Simulation summary

Task: estimate the PBE0-D3(BJ)//ωB97X-D3(BJ) result for the vapor-phase elimination of atomic H from InH₃ to give InH₂ (remark: not checked against measurements).
Answer: D_0 2.91 eV

Q: What does PBE0-D3(BJ)//ωB97X-D3(BJ) give for the gas-phase dissociation AlHEt → AlH + C2H5 (remark: not checked against measurements)?
A: The D_0 is 1.80 eV.

Task: estimate the B2GP-PLYP-D3(BJ)//ωB97X-D3(BJ) result for the gas-phase dissociation SnCl2(SMe2) → SnCl2 + Me2S (remark: not checked against measurements).
Answer: D_0 0.92 eV

Q: What does PBE0-D3(BJ)//ωB97X-D3(BJ) give for the gas-phase dissociation MoO2Cl(OEt) → MoO2(OEt) + Cl (remark: not checked against measurements)?
A: The D_0 is 4.28 eV.

Task: estimate the PBE0-D3(BJ)//ωB97X-D3(BJ) result for the loss of CO from MoCl(CO)₄ to give MoCl(CO)₃ in the gas phase (remark: not checked against measurements).
Answer: D_0 1.13 eV

Task: estimate the B2GP-PLYP-D3(BJ)//ωB97X-D3(BJ) result for the vapor-phase elimination of atomic F from CoF(OH) to give Co(OH) (remark: not checked against measurements; an electronic state is unsure).
Answer: D_0 5.53 eV

Q: What does PBE0-D3(BJ)//ωB97X-D3(BJ) give for the vapor-phase elimination of atomic O from MoO₂S to give MoOS (remark: not checked against measurements)?
A: The D_0 is 5.62 eV.

Q: What does r2SCAN-D4//ωB97X-D3(BJ) give for the gas-phase dissociation Al(SiMe3)Cl2 → AlCl2 + SiMe3 (remark: not checked against measurements)?
A: The D_0 is 2.84 eV.

Q: What does PBE0-D3(BJ)//ωB97X-D3(BJ) give for the gas-phase dissociation AsMe2(NCO) → AsMe(NCO) + CH3 (remark: not checked against measurements)?
A: The D_0 is 2.65 eV.

Task: estimate the PBE0-D3(BJ)//ωB97X-D3(BJ) result for the gas-phase dissociation TaCl5(C2H4) → TaCl4(C2H4) + Cl (remark: not checked against measurements).
Answer: D_0 3.39 eV

Q: What does r2SCAN-D4//ωB97X-D3(BJ) give for the gas-phase dissociation B(SiMe3)Cl2 → BCl2 + SiMe3 (remark: not checked against measurements)?
A: The D_0 is 3.51 eV.

Task: estimate the PBE0-D3(BJ)//ωB97X-D3(BJ) result for the gas-phase dissociation SbF2Cl → SbFCl + F (remark: not checked against measurements).
Answer: D_0 4.65 eV

Task: estimate the r2SCAN-D4//ωB97X-D3(BJ) result for the vapor-phase elimination of atomic H from GeH₃(CF₃) to give GeH₂(CF₃) (remark: not checked against measurements).
Answer: D_0 3.50 eV

Q: What does PBE0-D3(BJ)//ωB97X-D3(BJ) give for the loss of CO from RuBr(CO)₂ to give RuBr(CO) in the gas phase (remark: not checked against measurements; a ground state's spin is unsure)?
A: The D_0 is 2.27 eV.

Task: estimate the r2SCAN-D4//ωB97X-D3(BJ) result for the gas-phase dissociation Y(MeCp)3 → Y(MeCp)2 + MeCp (remark: not checked against measurements).
Answer: D_0 3.78 eV

Task: estimate the ωB97M-V//ωB97X-D3(BJ) result for the gas-phase dissociation Si(OH)2(OMe) → Si(OH)(OMe) + OH (remark: not checked against measurements).
Answer: D_0 3.21 eV